Calculated properties

r2SCAN run on Nb₆Mo₅Co [C2/m], neutral Mo vacancy (site 2 of 3), pure-element reservoirs, 24-atom supercell finished: energy of formation = 2.97 eV
PBEsol run on ScPt₅Pd₂ [I4/mmm], neutral antisite Pt on the Pd sublattice, pure-element reservoirs, 32-atom supercell (remark: doubtful: it relaxed to a cell whose proportions differ from the given one's by over 8%) finished: energy of formation = 0.02 eV
r²SCAN+SOC run on Pt5CuP [P4/mmm], neutral Pt vacancy (12-fold site), 28-atom cell, from the pure elements (remark: doubtful: it includes the strain energy of another functional's geometry) finished: energy of formation = 1.09 eV
TPSS run on AuAg₃ [I4/mmm], neutral N interstitial, supercell size: 32 atoms, chemical potential limit: Au-rich (remark: doubtful: it includes the strain energy of another functional's geometry) finished: energy of formation = 3.78 eV
BEEF-vdW run on In₈Te₃Se₄S [P3m1], neutral antisite S on the Te sublattice (site 2 of 3), pure-element reservoirs, 48-atom supercell (remark: doubtful: it includes the strain energy of another functional's geometry) finished: energy of formation = -0.85 eV
LAK run on Sn3Si5 [P3m1], neutral Sn vacancy (next to 1 Si and 3 Sn), 32-atom cell, Sn-rich (remark: doubtful: it includes the strain energy of another functional's geometry) finished: energy of formation = -0.35 eV
MACE-MPA-0 (machine-learned potential) run on ScMnRuSi₂ [I4̄m2], neutral antisite Si on the Sc sublattice, pure-element reservoirs, 25-atom supercell finished: energy of formation = 3.30 eV
r²SCAN+SOC run on TaCu₃Zn₂ [P4/mmm], neutral antisite Zn on the Cu sublattice (14-fold site), pure-element reservoirs, 24-atom supercell finished: energy of formation = 0.13 eV
r2SCAN run on SrYPb₆ [Fm3̄m], neutral Sr vacancy, pure-element reservoirs, 32-atom supercell finished: energy of formation = 1.96 eV
LAK run on HfPd₂P₂ [P3̄m1], neutral Pd vacancy, pure-element reservoirs, 30-atom supercell (remark: doubtful: it includes the strain energy of another functional's geometry) finished: energy of formation = 0.63 eV
PBEsol run on MgZnSe2 [P3m1], neutral Zn vacancy (site 3 of 3), 36-atom cell, from the pure elements (remark: doubtful) finished: energy of formation = 3.70 eV
AM05 run on ScAsS [P4/nmm], neutral antisite S on the As sublattice, pure-element reservoirs, 48-atom supercell (remark: doubtful: it includes the strain energy of another functional's geometry) finished: energy of formation = 0.12 eV
PBEsol run on AgNi2GaF8 [Cmmm], neutral F vacancy (2-fold site), 24-atom cell, from the pure elements finished: energy of formation = 3.57 eV
PBEsol run on CaZn [Cmcm], neutral Ca vacancy, supercell size: 24 atoms, chemical potential limit: Zn-rich finished: energy of formation = 1.58 eV
rVV10 run on Mg2VI6 [P-31m], neutral F interstitial, 27-atom cell, from the pure elements finished: energy of formation = -2.73 eV
r²SCAN+rVV10 run on GeSi₈C₃ [Pmm2], neutral Si vacancy (site 2 of 5), pure-element reservoirs, 48-atom supercell finished: energy of formation = 0.99 eV